Computed values

Task: estimate the r²SCAN+rVV10 result for AgCl₆Pt (space group C2/c).
Answer: DOS(E_F) (with SOC) 0.22 per eV per atom

Q: What does r²SCAN give for Na₃O₂S₂V (space group Pbca)?
A: The enthalpy of formation is -1.84 eV per atom.

Q: What does r²SCAN+rVV10 give for Ag₂BaBr₈Ce (space group P-1)?
A: The silver electric field gradient (V_zz) is -9.35 ×10²¹ V/m², the Ag quadrupolar asymmetry parameter η_Q is 0.57, the barium electric field gradient (V_zz) is 8.43 ×10²¹ V/m², the Ba quadrupolar asymmetry parameter η_Q is 0.51, the modulus of the barium nuclear quadrupole coupling e²Qq/h is 48.1 MHz and the highest NQR transition frequency for Ba is 25.1 MHz.

Q: What does r²SCAN+rVV10 give for Ta4BTe8 (space group Pbam)?
A: The worst-axis ρ_0λ is 216 ×10⁻¹⁶ Ω m².

Task: estimate the r²SCAN+rVV10 result for Br₈Hg₂KRh (space group P-1).
Answer: average net Bader charge per K atom 0.85 e, average net Bader charge per Hg atom 0.73 e, average net Bader charge per Rh atom 0.73 e and average net Bader charge per Br atom -0.38 e

Task: estimate the r²SCAN result for CuLa₃Pt₈ (space group R3m).
Answer: first-neighbor distance r(Pt–Pt) 2.70 Å, nearest-neighbour Pt–Cu distance 2.76 Å and nearest-neighbour La–Pt distance 3.03 Å

Q: What does r²SCAN+rVV10 give for Cs2Pb2USe6 (space group C2/m)?
A: The mean atomic volume is 36.0 A^3/atom.

Task: estimate the r²SCAN result for RhSbTa₆ (space group Pm-3).
Answer: enthalpy of formation -0.17 eV per atom

Q: What does r²SCAN give for AuCaGaY (space group P4mm)?
A: The DOS at the Fermi level is 0.46 per eV per atom.

Task: estimate the HSE result for LiLaSbH (space group P4/nmm).
Answer: computed band gap 0.39 eV

Q: What does r²SCAN give for C₃Si₃Ti₄W₂ (space group C2/c)?
A: The plasma frequency ω_p is 3.36 eV, the root mean square (RMS) electron velocity on the Fermi surface is 3.42 ×10⁵ m/s, the λ × ρ_0 is 16.4 ×10⁻¹⁶ Ω m², the lowest plasma frequency ω_p is 2.49 eV, the maximum Drude plasma frequency is 3.77 eV and the ρλ product along the best axis is 13.5 ×10⁻¹⁶ Ω m².

Task: estimate the r²SCAN result for Ag₃La₄Rh (space group P4/mmm).
Answer: average Bader volume of La 23.8 Å³, average Bader volume of Rh 27.1 Å³ and average Bader volume of Ag 29.6 Å³